Calculated properties

We ran a hydrogen-like model (on r2SCAN's band mass) on P on Ge's site in Ba4Zn4Ge19 (space group R3) (remark: a hydrogen-like estimate) and found that its ionisation energy ΔE$_D$ of the phosphorus donor is 0.01 eV and its distance of the deepest charge transition level from the closer band edge is 0.01 eV.